According to r2SCAN meta-GGA, an O atom (bonded to 1 In, 1 Ga and 2 Zn; 2.50 Å from the defect) at an O vacancy (charge +2; the missing O was bonded to 1 In, 2 Ga and 1 Zn; nearest metals In at 2.3 Å, Zn at 2.3 Å, Ga at 2.4 Å, Ga at 2.7 Å and Ga at 2.9 Å) in am-InGaZnO4 (remark: such values missed their lab check; a learned potential made the glass; includes a lasting rearrangement of the glass) has a quadrupole coupling C_Q of ¹⁷O of -2.91 MHz and a field-gradient asymmetry η of 0.77.